the loss of one H atom from adsorbed CH3CH2I to the Mo(110) surface, leaving CH2CH2I* and H*, at a CO precoverage of 10.7 per nm² (slab area 1.12 × 10⁻¹⁴ cm² per cell) was studied in harmonic transition-state theory on r2SCAN+rVV10//rev-vdW-DF2 (remark: the same calculation in rev-vdW-DF2 missed its lab check on clean surfaces' barriers; the barrier may be too high, as the path starts above the reactants' lowest state; further bonds break past the saddle), where its log10 k_f(200 °C) in s⁻¹ equals 0.5, its log10 k_f(300 °C) in s⁻¹ equals 2.6, its log10 k_f(400 °C) in s⁻¹ equals 4.0, its log10(k_rev/s⁻¹) at 300 °C, per site at unit coverages equals 8.7 and its log10 of the unblocked reaction probability per gas-surface encounter at 300 °C (no blocking by the layer) equals -9.2.
Within harmonic transition-state theory on r2SCAN+rVV10//rev-vdW-DF2, the reaction Si2Cl6* → 2 SiCl3* on Si-terminated Mo3Si(110) precovered with 3.0 N(CH3)2 per nm² (1.35 nm² cell) (remark: the same calculation in rev-vdW-DF2 missed its lab check on clean surfaces' barriers; the layer rearranges into a higher form than its reference, and a lower one may exist; no saddle was found on the path; may be too fast, as any rise to the separated fragments isn't counted) is found to have a log10 k_f(200 °C) in s⁻¹ of -1.6, a log10 k_f(300 °C) in s⁻¹ of 0.9, a log10 k_f(400 °C) in s⁻¹ of 2.6 and a log10 of the unblocked reaction probability per gas-surface encounter at 300 °C (no blocking by the layer) of -12.2.
decomposition of adsorbed CCCH2CH2CH(O)CO to adsorbed CCCH2CH2CHO and adsorbed CO on the Ir(100) surface was studied in harmonic transition-state theory on optB88-vdW//rev-vdW-DF2 (remark: the same calculation in rev-vdW-DF2 missed its lab check on barriers), where its log10 k_f(200 °C) in s⁻¹ equals 8.3, its log10 k_f(300 °C) in s⁻¹ equals 9.3, its log10 k_f(400 °C) in s⁻¹ equals 10.0 and its log10(k_rev/s⁻¹) at 300 °C, per site at unit coverages equals -1.7.
Within harmonic transition-state theory on rev-vdW-DF2, the bond scission of adsorbed CH3C(O)O that gives CH3CO* and O* on platinum (111) (remark: this method missed its lab check on barriers) is found to have a log10 k_f(200 °C) in s⁻¹ of -3.0, a log10 k_f(300 °C) in s⁻¹ of -0.4, a log10 k_f(400 °C) in s⁻¹ of 1.5 and a log10(k_rev/s⁻¹) at 300 °C, per site at unit coverages of 5.1.
the reaction RuO4* → RuO3* + O* on Ru/Si-terminated CsCl-type RuSi(110) with 7.2 CH3 per nm² preadsorbed (slab area 0.97 × 10⁻¹⁴ cm² per cell) was studied in harmonic transition-state theory on RPBE//rev-vdW-DF2 (remark: the surface itself rearranges; an adsorbed state may be short-lived; no saddle, and the path may rise further; may be too fast, as any rise to the separated fragments isn't counted), where its log10 k_f(200 °C) in s⁻¹ equals 9.2, its log10 k_f(300 °C) in s⁻¹ equals 9.8 and its log10 k_f(400 °C) in s⁻¹ equals 10.2.
the reaction HCOOH* → CHOH* + O* on Ru(0001) precovered with 1.3 COD per nm² (1.59 nm² cell, cod: 1,5-cyclooctadiene) was studied in harmonic transition-state theory on RPBE//rev-vdW-DF2, where its log10 k_f(200 °C) in s⁻¹ equals 3.2, its log10 k_f(300 °C) in s⁻¹ equals 4.8 and its log10 k_f(400 °C) in s⁻¹ equals 5.9.
Within harmonic transition-state theory on RPBE//rev-vdW-DF2, the reaction Rh(acac)(cod)* → Rh(cod)* + acac* on Rh(111) precovered with 4.5 C2H5 per nm² (1.57 nm² cell, acac: acetylacetonate, cod: 1,5-cyclooctadiene) (remark: the barrier may be too high, as the path starts above the reactants' lowest state; may be too fast, as any rise to the separated fragments isn't counted; the reactant is unbound in this method, so this means little) is found to have a log10 k_f(200 °C) in s⁻¹ of -33.0, a log10 k_f(300 °C) in s⁻¹ of -25.5 and a log10 k_f(400 °C) in s⁻¹ of -20.1.
Within harmonic transition-state theory on rev-vdW-DF2, the reaction SiHCl3* → SiCl3* + H* on Co/Si-terminated CoSi(100) precovered with 1.9 (EtCp) per nm² (slab area 1.56 × 10⁻¹⁴ cm² per cell) (remark: this method missed its lab check on clean surfaces' barriers; it may split as it lands; may be too fast, as any rise to the separated fragments isn't counted) is found to have a log10 k_f(200 °C) in s⁻¹ of 8.7, a log10 k_f(300 °C) in s⁻¹ of 9.4 and a log10 k_f(400 °C) in s⁻¹ of 9.9.
Within harmonic transition-state theory on rev-vdW-DF2, the reaction NiCp(NO)* → Ni(cyclo[CCHCHCHCH])(NO)* + H* on Al/Ni-terminated NiAl(110) precovered with 10.7 H per nm² (slab area 0.94 × 10⁻¹⁴ cm² per cell) (remark: this method missed its lab check on clean surfaces' barriers; the layer rearranges into a higher form than its reference, and a lower one may exist; the barrier may be too high, as the path starts above the reactants' lowest state; may be too fast, as any rise to the separated fragments isn't counted) is found to have a log10 k_f(200 °C) in s⁻¹ of -9.8, a log10 k_f(300 °C) in s⁻¹ of -6.1 and a log10 k_f(400 °C) in s⁻¹ of -3.4.
Within harmonic transition-state theory on r2SCAN+rVV10//rev-vdW-DF2, the Ru(PF3)* ⟶ Ru* + PF3* dissociation on the mixed Al/Ru-terminated (110) facet of RuAl (remark: the same calculation in rev-vdW-DF2 missed its lab check on barriers; the slab's lower magnetic state isn't used) is found to have a log10 k_f(200 °C) in s⁻¹ of 10.5, a log10 k_f(300 °C) in s⁻¹ of 10.8, a log10 k_f(400 °C) in s⁻¹ of 11.0 and a log10(k_rev/s⁻¹) at 300 °C, per site at unit coverages of 5.3.
Within harmonic transition-state theory on r2SCAN+rVV10//rev-vdW-DF2, the reaction Al(hfac)* → Al* + hfac* on Al/Cu-terminated η2-CuAl(001) (axes b < c < a) (hfac: hexafluoroacetylacetonate) (remark: the same calculation in rev-vdW-DF2 missed its lab check on barriers; the barrier may be too low, as DFT didn't follow the whole path) is found to have a log10 k_f(200 °C) in s⁻¹ of -3.9, a log10 k_f(300 °C) in s⁻¹ of -0.9, a log10 k_f(400 °C) in s⁻¹ of 1.2 and a log10(k_rev/s⁻¹) at 300 °C, per site at unit coverages of 4.0.
the reaction Ti(CH3CH(CH3)O)4* → Ti(CH3CH(CH3)O)3* + CH3CH(CH3)O* on Si-terminated C54-TiSi2(111) precovered with 2.8 CH3CH(CH3)O per nm² (slab area 1.82 × 10⁻¹⁴ cm² per cell) was studied in harmonic transition-state theory on rev-vdW-DF2 (remark: this method missed its lab check on clean surfaces' barriers; the surface itself rearranges; the search may have missed a lower arrangement of the layer; may be too fast, as any rise to the separated fragments isn't counted), where its log10 k_f(200 °C) in s⁻¹ equals -5.5, its log10 k_f(300 °C) in s⁻¹ equals -2.9, its log10 k_f(400 °C) in s⁻¹ equals -1.0 and its log10 of the unblocked reaction probability per gas-surface encounter at 300 °C (no blocking by the layer) equals -14.2.
Within harmonic transition-state theory on rev-vdW-DF2, the reaction Hf(HN(CH3)2)(N(CH3)2)(NH2)(Cp)* → Hf(N(CH3)2)(NH2)(Cp)* + HN(CH3)2* on Hf/N-terminated HfN(100) (remark: this method missed its lab check on barriers; the barrier may be far too high, as the path may not begin at the reactant's lowest pose; no saddle, as the path falls straight to the products) is found to have a log10 k_f(200 °C) in s⁻¹ of 7.9, a log10 k_f(300 °C) in s⁻¹ of 8.9, a log10 k_f(400 °C) in s⁻¹ of 9.6 and a log10(k_rev/s⁻¹) at 300 °C, per site at unit coverages of 1.9.
CCHCHCHCHC* dissociation to CCHCHCCHC* and H* on Mo/Si-terminated t-MoSi2(110) was studied in harmonic transition-state theory on rev-vdW-DF2 (remark: this method missed its lab check on barriers; the barrier may be too low, as DFT didn't follow the whole path), where its log10 k_f(200 °C) in s⁻¹ equals 4.4, its log10 k_f(300 °C) in s⁻¹ equals 5.9, its log10 k_f(400 °C) in s⁻¹ equals 7.0 and its log10(k_rev/s⁻¹) at 300 °C, per site at unit coverages equals 5.5.
the reaction Sc(acac)3* → Sc(CH3C(O)CHC(CH2)O)(acac)2* + H* on Al/Sc-terminated Al3Sc(111) precovered with 6.9 H per nm² (2.03 nm² cell, acac: acetylacetonate) was studied in harmonic transition-state theory on r2SCAN+rVV10//rev-vdW-DF2 (remark: the same calculation in rev-vdW-DF2 missed its lab check on clean surfaces' barriers; the search may have missed a lower arrangement of the layer; may be too fast, as any rise to the separated fragments isn't counted), where its log10 k_f(200 °C) in s⁻¹ equals 2.3, its log10 k_f(300 °C) in s⁻¹ equals 3.9 and its log10 k_f(400 °C) in s⁻¹ equals 5.0.
the reaction NbBr5* → NbBr4* + Br* on Si-terminated NbSi2(10-12) precovered with 13.7 Si per nm² (1.53 nm² cell) was studied in harmonic transition-state theory on r2SCAN+rVV10//rev-vdW-DF2 (remark: the same calculation in rev-vdW-DF2 missed its lab check on clean surfaces' barriers; the surface itself rearranges; the layer has a lower arrangement that the search missed; the barrier may be too high, as the path starts above the reactants' lowest state; may be too fast, as any rise to the separated fragments isn't counted), where its log10 k_f(200 °C) in s⁻¹ equals 6.0, its log10 k_f(300 °C) in s⁻¹ equals 7.3 and its log10 k_f(400 °C) in s⁻¹ equals 8.1.